DFT results

formula  space group  functional  remark  result
Ir₆Ru₄Sb₁₁Te₉  P1  r²SCAN+rVV10  -  bulk modulus 130 GPa
Nb₃O₆Tl  R3̄  r²SCAN+rVV10  -  ΔHf -2.4 eV/atom
Li2HgSiO4  I-42m  DFT (r2SCAN)  -  bulk modulus 89 GPa
Br₃₂Ca₁₆CrCs₁₅I₁₆  Cm  r²SCAN0  the magnetic order is undecided  magnetic moment per atom 0.1 μB per atom
W2NiRu  Pmmn  revTPSS  -  crystal density 15.98 g/cm3; electronic density of states at the Fermi level N(EF) 0.66 per eV per atom
OTi₃ (201)  Cmmm  DFT (r2SCAN)  -  work function φ 3.8 eV
hexagonal B₂Mg (101̄1)  -  DFT (PBEsol)  -  work function φ 3.6 eV
HgCdTe2  P42/m  r²SCAN+rVV10  -  crystal density 6.72 g/cm3; signed distance to the hull of all other phases (positive above) 72 meV/atom; cohesive energy per atom 2.04 eV/atom